Simulation summary

| compound | space group | system | method | remark | result |
|---|---|---|---|---|---|
| baddeleyite-type HfO2 | - | (La_Hf + W_Hf) complex, charge +2, spin 1/2, about C1 symmetry, nucleus: O with 3 Hf at 2.04 to 2.14 Å, 2.83 Å from the atom with the most spin | r²SCAN on HSE06 geometries | the sign means little, as η is near 1 | ¹⁷O quadrupole coupling constant 0.51 MHz |
| MgO | - | Tc_Mg, charge +3, spin 1, about D4h symmetry, nucleus: O with 1 Tc at 1.93 Å and 5 Mg at 2.18 to 2.36 Å, 1.93 Å from the atom with the most spin, mean of 4 alike | r²SCAN on HSE06 geometries | - | ¹⁷O quadrupole coupling constant 2.49 MHz; N↑ − N↓ in the atom's Voronoi cell 0.055 electrons |
| alpha-quartz SiO2 | - | (Sn_Si + Li_i) complex, charge 0, spin 1/2, about C1 symmetry, nucleus: O with 1 Si at 1.60 Å, 1 Li at 1.83 Å and 1 Sn at 2.11 Å, 2.11 Å from the atom with the most spin | DD-PBE0 on HSE06 geometries | the sign means little, as η is near 1 | ¹⁷O quadrupole coupling constant 3.20 MHz |
| zircon-type ZrSiO4 | - | (La_Zr + V_O) complex, charge -2, spin 1/2, about Cs symmetry, nucleus: O with 1 Si at 1.72 Å and 2 Zr at 2.08 to 2.21 Å, 4.37 Å from the atom with the most spin, mean of 2 alike | HSE06 hybrid DFT | the sign means little, as η is near 1 | ¹⁷O quadrupole coupling constant 2.34 MHz; asymmetry parameter of the electric-field-gradient (EFG) tensor 0.90 |
| θ-Al2O3 | - | (F_O + H_i) complex, charge +1, spin 1/2, on the O site with 3 Al at a mean 1.83 Å, about C1 symmetry, nucleus: O with 3 Al at 1.73 to 1.84 Å, 2.51 Å from the atom with the most spin | r²SCAN on HSE06 geometries | this charge is never the stable one | ¹⁷O quadrupole coupling constant 3.38 MHz; N↑ − N↓ in the atom's Voronoi cell 0.048 electrons |
| ordered Hf0.5Zr0.5O2 | Pc, no. 7 | Cr_Hf, polar orthorhombic phase, Hf and Zr in alternate (001) planes, charge +1, spin 1/2, about C1 symmetry, nucleus: O with 2 Zr at 2.12 to 2.39 Å, 1 Cr at 2.13 Å and 1 Hf at 2.26 Å, 2.13 Å from the atom with the most spin | r²SCAN on HSE06 geometries | may be spin-contaminated | ¹⁷O quadrupole coupling constant -2.28 MHz; N↑ − N↓ in the atom's Voronoi cell 0.004 electrons |
| monoclinic Ga2O3 | - | Ta_Ga, charge +1, spin 1/2, on the Ga site with 6 O at a mean 2.00 Å, about Cs symmetry, nucleus: O with 2 Ga at 1.85 to 1.97 Å and 1 Ta at 2.01 Å, 2.01 Å from the atom with the most spin, mean of 2 alike | HSE06 hybrid DFT | sensitive to the k-mesh; the sign means little, as η is near 1 | ¹⁷O quadrupole coupling constant -3.17 MHz; asymmetry parameter of the electric-field-gradient (EFG) tensor 0.97 |
| baddeleyite (ZrO2) | - | (La_Zr + La_Zr) complex, charge -1, spin 1/2, about C1 symmetry, nucleus: O with 2 Zr at 2.09 to 2.15 Å and 2 La at 2.39 to 2.40 Å, 2.52 Å from the atom with the most spin | r²SCAN on HSE06 geometries | this charge is never the stable one; the sign means little, as η is near 1 | ¹⁷O quadrupole coupling constant -1.32 MHz |
| ZnO | - | (Li_Zn + Mg_Zn) complex, charge 0, spin 1/2, about Cs symmetry, nucleus: O with 3 Zn at 2.01 to 2.02 Å, with the most spin | r²SCAN on HSE06 geometries | - | ¹⁷O quadrupole coupling constant -2.77 MHz; N↑ − N↓ in the atom's Voronoi cell 0.322 electrons |
| hafnon (HfSiO4) | - | (B_Si + V_O) complex, charge +2, spin 1/2, about Cs symmetry, nucleus: O with 1 B at 1.34 Å and 2 Hf at 2.19 to 2.31 Å, 2.39 Å from the atom with the most spin, mean of 2 alike | r²SCAN on HSE06 geometries | - | ¹⁷O quadrupole coupling constant -2.72 MHz; N↑ − N↓ in the atom's Voronoi cell 0.085 electrons |
| hexagonal La2O3 | P-3m1, no. 164 | Sb_La, charge -1, spin 1/2, about Cs symmetry, nucleus: O with 5 La at 2.43 to 2.82 Å, 2.8 Å from the atom with the most spin | DD-PBE0 on HSE06 geometries | this charge is never the stable one; the sign means little, as η is near 1 | ¹⁷O quadrupole coupling constant 0.53 MHz |
| rutile GeO2 | P42/mnm, no. 136 | (N_O + N_O) complex, charge 0, spin 1, about C2h symmetry, nucleus: O with 3 Ge at 1.86 to 1.91 Å, 2.89 Å from the atom with the most spin, mean of 4 alike | r²SCAN on HSE06 geometries | - | ¹⁷O quadrupole coupling constant 7.66 MHz; N↑ − N↓ in the atom's Voronoi cell -0.004 electrons |
| rutile TiO2 | P42/mnm | Mn on Ti's site, charge -1, spin 2, about D2h symmetry, nucleus: O with 2 Ti at 1.86 to 1.87 Å and 1 Mn at 2.09 Å, 2.09 Å from the atom with the most spin, mean of 2 alike | r²SCAN on HSE06 geometries | - | ¹⁷O quadrupole coupling constant -1.75 MHz; N↑ − N↓ in the atom's Voronoi cell 0.035 electrons |